amorphous oxide with a metal composition of In:Ga:Zn = 1:4:1, O atom (bonded to 2 In and 2 Zn; 3.40 Å from the defect) at interstitial H (charge -1; as H on metal; nearest metals In at 1.8 Å, Ga at 2.2 Å, Ga at 2.5 Å, Ga at 2.7 Å and In at 2.8 Å)
functional: HSE06 on r2SCAN geometries
remark: such values missed their lab check; a learned potential made the glass; usually not the lowest form at this charge; includes a lasting rearrangement of the glass
¹⁷O quadrupolar coupling constant C_Q: 2.94 MHz

amorphous oxide with a metal composition of In:Ga:Zn = 4:1:1, O atom (bonded to 3 In and 1 Zn at 2.02 to 2.25 Å), undefected host, quenched structure no. 5
functional: HSE06 on r2SCAN geometries
remark: such values missed their lab check; a learned potential made the glass
¹⁷O quadrupolar coupling constant C_Q: -1.71 MHz

amorphous In-Ga-Zn oxide (In:Ga:Zn = 1:2:1), O atom (bonded to 2 In and 2 Zn; 3.99 Å from the defect) at an O vacancy with one H 2.3 Å away (charge -1; as H on metal; the missing O was bonded to 1 In, 2 Ga and 1 Zn; the metals nearest to the vacant site are Ga at 1.6 Å, In at 1.7 Å, Ga at 2.5 Å, Zn at 2.6 Å and In at 3.7 Å)
functional: LAK on r2SCAN geometries
remark: such values missed their lab check; a learned potential made the glass; metals trap two of the electrons, and in HSE06 such forms are almost never as stable as charge +1
¹⁷O quadrupolar coupling constant C_Q: -1.52 MHz

amorphous Ga-Zn-O with Ga:Zn = 2:1, O atom (bonded to 2 Ga and 1 Zn; 3.07 Å from the defect) at interstitial H (charge -1; as a hydroxyl; nearest metals Ga at 2.2 Å, Ga at 2.2 Å, Zn at 2.4 Å, Ga at 2.9 Å and Ga at 3.1 Å)
functional: LAK on r2SCAN geometries
remark: such values missed their lab check; a learned potential made the glass; metals trap two of the electrons
¹⁷O quadrupolar coupling constant C_Q: 5.53 MHz